At the r²SCAN level, cubic GeIrV [F-43m] shows an electron effective mass of 0.42 m₀. At the mBEEF level, trigonal Ba3OS2 [P-3m1] shows an electron effective mass of 0.50 m₀. According to PBEsol, LaYV2O8 [I-4m2] has an electron effective mass of 1.15 m₀. At the PBEsol level, tetragonal AlBr5Cs2 [P4/mmm] shows an electron effective mass of 0.50 m₀. According to PBEsol, tetragonal ordered MgSi0.5Ge0.5P2 [I-4] has an electron effective mass of 0.40 m₀. At the HSE06 level, Na2PbHgCl6 [R3] shows an electron effective mass of 0.84 m₀. According to r²SCAN+D4, monoclinic ordered Ba0.2Sr0.8O [C2/m] (remark: doubtful) has an electron effective mass of 0.53 m₀. According to rVV10, TeSe3O8 [Pm] (remark: doubtful) has an electron effective mass of 1.69 m₀. According to PBEsol, Cs2Mg2PSb [P4mm] has an electron effective mass of 0.35 m₀. At the optPBE-vdW level, monoclinic AlBeP3Si [Cc] (remark: doubtful) shows an electron effective mass of 0.43 m₀. According to r²SCAN, trigonal BaK2O2 [P-3m1] has an electron effective mass of 0.44 m₀. According to PBEsol, monoclinic ordered LiInSe0.5S1.5 [C2] has an electron effective mass of 0.26 m₀. At the r²SCAN level, trigonal ordered BeHg0.5Zn0.5S2 [P3m1] shows an electron effective mass of 0.29 m₀. At the r²SCAN level, Ba2La2O2Se3 [C2/m] shows an electron effective mass of 0.67 m₀. At the LDA level, CaIn2O4 [Fd-3m] shows an electron effective mass of 0.30 m₀. At the TASK level, tetragonal ordered Cs0.5K0.5LiSe [P4mm] shows an electron effective mass of 0.37 m₀. According to rVV10, In2Te2BrI [Cm] has an electron effective mass of 0.22 m₀. According to LDA, tetragonal ordered Cs0.5K1.5S [P-4m2] has an electron effective mass of 0.34 m₀. According to WC, rhombohedral ordered Na0.5K0.5H [R3m] (remark: doubtful) has an electron effective mass of 0.48 m₀. At the PBEsol level, cubic ordered Ta0.75Nb0.25CoGe [P-43m] shows an electron effective mass of 1.52 m₀. According to PBEsol+SOC, tetragonal LiGaSe2 (lithium selenogallate) [P-4m2] has an electron effective mass of 0.16 m₀. At the optB88-vdW level, RbLi5H4At2 [C222] shows an electron effective mass of 0.78 m₀. According to rVV10, monoclinic C2Hg2NP3 [P21] (remark: doubtful) has an electron effective mass of 0.41 m₀. According to r²SCAN, AgCd2GaSe4 [I-42m] has an electron effective mass of 0.10 m₀. According to r²SCAN+D3(BJ), hexagonal ordered In0.25Al0.75S [P63mc] has an electron effective mass of 0.59 m₀. At the r²SCAN level, Ag3PS2Te2 [C2] shows an electron effective mass of 0.24 m₀. At the LDA level, trigonal Cd3HgMg2S6 [P3m1] shows an electron effective mass of 0.11 m₀. According to PBEsol, monoclinic ordered CdAs1.25P0.75 [P2] has an electron effective mass of 0.23 m₀. According to MVS, orthorhombic ordered Mg0.2Hg0.4Zn0.4Te [Imm2] has an electron effective mass of 0.17 m₀. According to TASK, monoclinic CdPb3Se4 [C2/m] (remark: doubtful) has an electron effective mass of 0.21 m₀. According to PBEsol, LiInS2 [Pmn21] has an electron effective mass of 0.25 m₀. At the PBEsol level, monoclinic ordered CdGeAs0.5P1.5 [C2] shows an electron effective mass of 0.05 m₀.